We ran HSE06 on interstitial F paired with interstitial H in monoclinic HfO₂ (charge -1, spin 1/2, about C1 symmetry, nucleus: Hf with 7 O at 2.07 to 2.25 Å, 3.19 Å from the atom with the most spin) (remark: hardly checked against measurements for such a metal; this charge is never the stable one; the orbital term is left out, and may be large; the isotropic part lacks core polarization) and found that its smallest-magnitude principal value of the ¹⁷⁷Hf hyperfine tensor is -8.00 MHz, its ¹⁷⁷Hf principal hyperfine coupling constant (middle by magnitude) is -23.6 MHz and its ¹⁷⁷Hf principal hyperfine coupling constant (largest in magnitude) is -26.1 MHz.